{"formula": "trigonal Ge6SSe4Te", "sg": "P3m1, no. 156", "xc": "LDA", "remark": "doubtful: the gap is so narrow that the bands may be inverted", "electron effective mass m* [m_e]": 0.13}
{"formula": "rhombohedral gold rhodium selenide (AuRhSe2)", "sg": "R-3m, no. 166", "xc": "r2SCAN", "electron effective mass m* [m_e]": 0.28}
{"formula": "orthorhombic calcium magnesium mercury fluoride (CaMgHgF6)", "sg": "Imm2, no. 44", "xc": "HSE06", "electron effective mass m* [m_e]": 0.61}
{"formula": "monoclinic scandium indium yttrium nitride (ScInY2N4)", "sg": "C2/m, no. 12", "xc": "PBEsol", "electron effective mass m* [m_e]": 0.37}
{"formula": "tetragonal Mg4Ba2P2SbAs", "sg": "I4mm, no. 107", "xc": "mTASK", "electron effective mass m* [m_e]": 0.36}
{"formula": "trigonal Mg2Ba2O2SeTe", "sg": "P3m1, no. 156", "xc": "PBEsol", "electron effective mass m* [m_e]": 0.27}
{"formula": "hexagonal calcium silver antimonide (CaAgSb)", "sg": "P63mc, no. 186", "xc": "r2SCAN", "electron effective mass m* [m_e]": 0.35}
{"formula": "monoclinic Mg2CdS2O", "sg": "Cm, no. 8", "xc": "r²SCAN+D3(BJ)", "electron effective mass m* [m_e]": 0.26}
{"formula": "triclinic manganese mercury telluride (Mn3HgTe4)", "sg": "P1, no. 1", "xc": "r²SCAN+rVV10", "remark": "doubtful", "electron effective mass m* [m_e]": 0.62}
{"formula": "tetragonal CaSrSF2", "sg": "P4/mmm, no. 123", "case": "2/2 SL", "xc": "r²SCAN+D4", "electron effective mass m* [m_e]": 0.71}
{"formula": "rhombohedral potassium vanadium chloride (KVCl6)", "sg": "R-3, no. 148", "xc": "LDA", "remark": "doubtful", "electron effective mass m* [m_e]": 2.04}
{"formula": "NaLaTi2O6", "sg": "C2/m", "xc": "PBEsol", "electron effective mass m* [m_e]": 1.89}
{"formula": "triclinic InTlCl4Br2", "sg": "P1, no. 1", "xc": "LDA", "electron effective mass m* [m_e]": 0.60}
{"formula": "rhombohedral potassium lithium phosphide (K2LiP)", "sg": "R3m, no. 160", "xc": "HSE06", "remark": "doubtful: it relaxed to a cell whose proportions differ from the given one's by over 8%", "electron effective mass m* [m_e]": 0.19}
{"formula": "Ba4SnSiSe8", "sg": "Pm", "xc": "PBEsol", "electron effective mass m* [m_e]": 0.35}
{"formula": "orthorhombic GaInScLu2N5", "sg": "Imm2, no. 44", "xc": "PBEsol", "electron effective mass m* [m_e]": 0.65}